Q: What does r2SCAN with half a core hole give for the O atom (of those within 4 Å) whose 1s level changes most at an O vacancy (charge +2) in amorphous In-Ga-Zn-O (In:Ga:Zn = 1:3:2) (remark: such values missed their lab check; a learned potential made the glass; some sites include a lasting rearrangement of the glass)?
A: The site-averaged O K-edge onset shift ΔE_onset for O bonded to 2 Ga and 1 Zn (5 sites, relative to the same atom in the defect-free cell) is -0.48 eV, the shift of the onset of the O K-edge absorption (relative to the same atom without the defect, mean over the 3 sites where it's bonded to 3 Ga) is -0.11 eV, the shift of the onset of the O K-edge absorption (relative to the same atom without the defect, mean over the 3 sites where it's bonded to 1 In, 2 Ga and 1 Zn) is 0.34 eV, the first-moment (centroid) shift ΔE of the O K-edge absorption versus the same atom in the defect-free host, mean for 16 sites is -0.12 eV, the minimum signed shift among 16 sites of the O K-edge NEXAFS centroid from that of the same atom in the defect-free cell is -0.78 eV and the defect-induced shift of the O K-edge XAS centroid for the same atom (highest of 16 sites) is 0.47 eV.

Task: estimate the r2SCAN with half a core hole result for an O atom (of a hydroxyl; neighbours Ga at 1.86 Å (which has 4 O), In at 2.31 Å (6 O), Zn at 2.39 Å (5 O); H at 0.973 Å; 0.97 Å from the defect) at interstitial H (charge +1; as a hydroxyl; nearest metals Ga at 2.4 Å, In at 2.5 Å, Zn at 2.8 Å, Ga at 2.9 Å and In at 3.4 Å) in amorphous In-Ga-Zn-O (In:Ga:Zn = 2:2:1) (remark: such values missed their lab check; a learned potential made the glass).
Answer: O K-edge XAS onset shift vs. the same atom in the defect-free structure 2.41 eV and E_centroid(with defect) − E_centroid(without defect) for the same atom's O K-edge absorption 1.24 eV

Q: What does r2SCAN with a full core hole give for an O atom (neighbours Zn at 1.97 Å (which has 4 O), Zn at 1.98 Å (4 O), In at 2.09 Å (5 O), Zn at 2.27 Å (4 O); 2.37 Å from the defect) at an O vacancy (charge 0; the missing O was bonded to 1 In and 3 Zn; nearest metals Zn at 1.7 Å, Zn at 1.9 Å, In at 2.0 Å, Zn at 2.5 Å and Ga at 3.5 Å) in InGaZnO₄ in the amorphous state (remark: such values missed their lab check; a learned potential made the glass; it may ionize in a larger cell)?
A: The O K-edge XAS onset shift vs. the same atom in the defect-free structure is 0.01 eV and the E_centroid(with defect) − E_centroid(without defect) for the same atom's O K-edge absorption is -0.52 eV.

Task: estimate the LAK with a full core hole on r2SCAN geometries result for the O atom (of those within 4 Å) whose 1s level changes most at an O vacancy (charge +2) in amorphous In-Ga-Zn-O (In:Ga:Zn = 1:3:6) (remark: such values missed their lab check; a learned potential made the glass; some sites aren't minima in HSE06; some sites include a lasting rearrangement of the glass).
Answer: site-averaged O K-edge onset shift ΔE_onset for O bonded to 2 Ga and 1 Zn (3 sites, relative to the same atom in the defect-free cell) -0.25 eV, shift of the onset of the O K-edge absorption (relative to the same atom without the defect, mean over the 3 sites where it's bonded to 1 In, 1 Ga and 1 Zn) -0.22 eV, shift of the onset of the O K-edge absorption (relative to the same atom without the defect, mean over the 4 sites where it's bonded to 1 In, 1 Ga and 2 Zn) -0.09 eV, first-moment (centroid) shift ΔE of the O K-edge absorption versus the same atom in the defect-free host, mean for 17 sites -0.03 eV, minimum signed shift among 17 sites of the O K-edge NEXAFS centroid from that of the same atom in the defect-free cell -0.49 eV and defect-induced shift of the O K-edge XAS centroid for the same atom (highest of 17 sites) 0.31 eV

Task: estimate the r2SCAN with a full core hole result for an O atom (neighbours Ga at 1.87 Å (which has 4 O), Ga at 1.91 Å (4 O), In at 2.22 Å (6 O), In at 2.46 Å (6 O); 2.22 Å from the defect) at an O vacancy (charge +2; the missing O was bonded to 1 In and 2 Ga; nearest metals Ga at 2.0 Å, In at 2.1 Å, Ga at 2.3 Å, Zn at 2.7 Å and In at 3.4 Å) in amorphous In-Ga-Zn-O (In:Ga:Zn = 3:1:1) (remark: such values missed their lab check; a learned potential made the glass).
Answer: O K-edge XAS onset shift vs. the same atom in the defect-free structure 0.13 eV and E_centroid(with defect) − E_centroid(without defect) for the same atom's O K-edge absorption -0.12 eV

Task: estimate the r2SCAN with half a core hole result for an O atom (of a hydroxyl; neighbours In at 2.27 Å (which has 6 O), In at 2.33 Å (6 O); H at 0.978 Å; 0.98 Å from the defect) at interstitial H (charge +1; as a hydroxyl; nearest metals In at 2.6 Å, In at 2.8 Å, In at 2.9 Å, In at 3.2 Å and In at 3.3 Å) in In₂O₃ in the amorphous state (remark: such values missed their lab check; a learned potential made the glass).
Answer: O K-edge XAS onset shift vs. the same atom in the defect-free structure 2.29 eV and E_centroid(with defect) − E_centroid(without defect) for the same atom's O K-edge absorption 1.15 eV

Q: What does LAK with a full core hole on r2SCAN geometries give for an O atom (neighbours Ga at 1.91 Å (which has 5 O), Ga at 1.93 Å (5 O), In at 2.13 Å (5 O); 3.03 Å from the defect) at an O vacancy (charge 0; the missing O was bonded to 1 In and 2 Ga; nearest metals Ga at 2.0 Å, In at 2.0 Å, Ga at 2.7 Å, Ga at 3.2 Å and In at 3.5 Å) in amorphous In-Ga oxide (In:Ga = 3:1) (remark: such values missed their lab check; a learned potential made the glass)?
A: The O K-edge XAS onset shift vs. the same atom in the defect-free structure is 0.24 eV and the E_centroid(with defect) − E_centroid(without defect) for the same atom's O K-edge absorption is 0.05 eV.

Task: estimate the r2SCAN with half a core hole result for an O atom (of a hydroxyl; neighbours In at 2.17 Å (which has 5 O), In at 2.34 Å (6 O), In at 2.59 Å (7 O); H at 0.980 Å; 0.98 Å from the defect) at interstitial H (charge +1; as a hydroxyl; nearest metals In at 2.7 Å, In at 2.7 Å, In at 2.9 Å, Ga at 2.9 Å and In at 3.0 Å) in amorphous InGaO_x (In/Ga = 1/1) (remark: such values missed their lab check; a learned potential made the glass).
Answer: O K-edge XAS onset shift vs. the same atom in the defect-free structure 2.23 eV and E_centroid(with defect) − E_centroid(without defect) for the same atom's O K-edge absorption 1.33 eV

Task: estimate the LAK with a full core hole on r2SCAN geometries result for an O atom (neighbours In at 2.07 Å (which has 5 O), In at 2.10 Å (6 O), In at 2.13 Å (6 O); 2.88 Å from the defect) at an O vacancy (charge 0; the missing O was bonded to 3 In; nearest metals In at 1.9 Å, In at 2.0 Å, In at 2.3 Å, In at 3.5 Å and In at 3.8 Å) in amorphous In-Ga-Zn-O (In:Ga:Zn = 10:1:1) (remark: such values missed their lab check; a learned potential made the glass; it may ionize in a larger cell).
Answer: O K-edge XAS onset shift vs. the same atom in the defect-free structure -0.57 eV and E_centroid(with defect) − E_centroid(without defect) for the same atom's O K-edge absorption 0.07 eV

Task: estimate the r2SCAN with half a core hole result for an O atom (of a hydroxyl; neighbours Zn at 1.99 Å (which has 4 O), Zn at 2.03 Å (4 O), Zn at 2.09 Å (4 O); H at 0.967 Å; 0.97 Å from the defect) at interstitial H (charge +1; as a hydroxyl; nearest metals Zn at 2.5 Å, Zn at 2.5 Å, Zn at 2.5 Å, Ga at 3.2 Å and Ga at 3.2 Å) in amorphous In-Ga-Zn oxide (In:Ga:Zn = 1:2:1) (remark: such values missed their lab check; a learned potential made the glass).
Answer: O K-edge XAS onset shift vs. the same atom in the defect-free structure 1.89 eV and E_centroid(with defect) − E_centroid(without defect) for the same atom's O K-edge absorption 1.10 eV

Q: What does r2SCAN with half a core hole give for an O atom (neighbours Zn at 1.89 Å (which has 4 O), In at 2.06 Å (5 O), In at 2.14 Å (5 O), In at 2.52 Å (6 O); 3.4 Å from the defect) at an O vacancy (charge 0; the missing O was bonded to 2 In, 1 Ga and 1 Zn; nearest metals In at 1.5 Å, In at 1.7 Å, Ga at 2.3 Å, Zn at 2.9 Å and Ga at 3.4 Å) in amorphous In-Ga-Zn oxide (In:Ga:Zn = 3:1:2) (remark: such values missed their lab check; a learned potential made the glass; includes a lasting rearrangement of the glass)?
A: The O K-edge XAS onset shift vs. the same atom in the defect-free structure is -0.23 eV and the E_centroid(with defect) − E_centroid(without defect) for the same atom's O K-edge absorption is 0.12 eV.

Q: What does LAK with a full core hole on r2SCAN geometries give for an O atom (neighbours Zn at 1.94 Å (which has 4 O), Ga at 1.98 Å (4 O), In at 2.24 Å (5 O), In at 2.32 Å (6 O); 2.32 Å from the defect) at an O vacancy (charge +2; the missing O was bonded to 2 Ga and 1 Zn; nearest metals Ga at 2.1 Å, Zn at 2.4 Å, Zn at 3.1 Å, Ga at 3.2 Å and Zn at 3.5 Å) in amorphous In-Ga-Zn-O (In:Ga:Zn = 1:1:2) (remark: such values missed their lab check; a learned potential made the glass)?
A: The O K-edge XAS onset shift vs. the same atom in the defect-free structure is 0.16 eV and the E_centroid(with defect) − E_centroid(without defect) for the same atom's O K-edge absorption is -0.23 eV.